Computed values

## LuPo (lutetium polonide) (space group Fm-3m), (110)-oriented surface, 6.5 Å thick
HSE results
calculated band gap: 0.0 eV

## RhPt2 (space group I41/amd), (001) surface, 11.6 Å film
GGA-PBEsol results
density of states within about 0.2 eV of the Fermi level: 1.930 states/eV per atom

## Ba2Sr2SnS5 (space group Cm)
GGA-PBEsol results
hole mass (harmonic mean over directions): 0.436 m_e
median energy of the optical transitions: 4.449 eV

## In2GaAlSb4 (space group P-4m2), neutral Sb-on-In antisite (site 3 of 3), supercell size: 32 atoms
r2SCAN+D3(BJ) results
net spin moment of the cell: 0.000 μB
largest spin moment on one atom: 0.000 μB

## Sr6Sb3O2, (101) film, about 15 Å thick (on the ordered crystal's own axes)
vdW-DF2 results
calculated band gap: 0.0 eV

## TiCo4Pt (space group F-43m), neutral missing Co atom, supercell size: 24 atoms
r²SCAN results
remark: doubtful
mean outward shift of the defect site's first shell of neighbours: -0.108 Å
largest shift of a host atom: 0.124 Å

## Rb2KAg3Sb2 (space group R-3m), neutral Rb-on-K antisite, 32-atom cell, chemical potentials of the pure elements
GGA-PBEsol results
defect formation energy: -0.1 eV

## InGaAlP3 (space group P21), Hg substituting for In, site fraction 1/8
HSE results
calculated widest gap near the Fermi level: 1.978 eV
calculated gap between filled and empty levels: 0.000 eV

## Ir3Zn (space group Imm2), (100) surface, 4.1 Å film
GGA-PBEsol results
work function: 4.8 eV

## chalcopyrite CuAlSe2 (space group I-42d), In substituting for Cu, 10% In
r²SCAN results
lattice constant a: 5.681 Å
lattice constant c: 11.09 Å
mean distance from the doped site to its 4 nearest neighbours: 2.929 Å
change in volume per atom: 3.509 %

## La8Pt2Se2TeS3 (space group C2/m)
r²SCAN results
density: 6.940 g/cm³
mean distance to the nearest neighbour: 2.968 Å
lattice constant a: 14.99 Å
lattice constant b: 8.470 Å
lattice constant c: 8.639 Å
β of the conventional cell: 124.8 °

## CoPtNi2Al2 (space group P4mm)
SOGGA results
density of states within about 0.2 eV of the Fermi level: 0.840 states/eV per atom
spin polarisation near the Fermi level: -42.39 %
largest spin moment on one atom: 1.218 μB

## CdHg2S3 (space group Imm2)
r2SCAN+SOC results
hole mass (harmonic mean over directions): 0.146 m_e

## Hf2Zr2N3(110) surface (space group C2/m), 9.2 Å thick
GGA-PBEsol results
work function: 3.4 eV

## Ti5TaN6 (space group C2/m)
r2SCAN+D3(BJ)-ATM+SOC results
remark: doubtful: it includes the strain energy of another functional's geometry
energy of formation: -1.9 eV/atom

## Ba2OsInO6 (space group Fm-3m), neutral missing O atom, supercell size: 40 atoms
HSE results
remark: not the ground state; doubtful
calculated widest gap near the Fermi level: 1.242 eV
calculated gap between filled and empty levels: 1.242 eV
net spin moment of the cell: 8 μB
largest spin moment on one atom: 2.155 μB

## In7AlAs8 (space group I-4m2), neutral As-on-In antisite (site 3 of 3), supercell size: 32 atoms
GGA-PBEsol results
mean outward shift of the defect site's first shell of neighbours: -0.018 Å
largest shift of a host atom: 0.106 Å

## Y6NiIn2 (space group P-62m)
GGA-PBEsol results
density of states within about 0.4 eV of the Fermi level: 1.288 states/eV per atom

## Sc6BiO12(10-11) surface (space group R-3), 11.9 Å thick
r²SCAN results
surface energy: 1.4 J/m2

## BaMg2Ge2, film with its surfaces parallel to the (100) planes, slab thickness of about 9 Å
r²SCAN results
density of states within about 0.2 eV of the Fermi level: 0.286 states/eV per atom

## Ca2MgS3(100) surface (space group Immm), 11.6 Å thick
HISS results
calculated smallest direct gap: 3.169 eV

## Pd5Sn (space group R32)
r2SCAN+rVV10 results
density of states within about 0.4 eV of the Fermi level: 0.665 states/eV per atom

## Sc2TeSeCl2 (space group C2/c)
LDA results
remark: doubtful: it includes the strain energy of another functional's geometry
energy of formation: -2.0 eV/atom

## W2IrRh3Al2 (space group I4mm)
GGA-PBEsol results
energy of formation: -0.6 eV/atom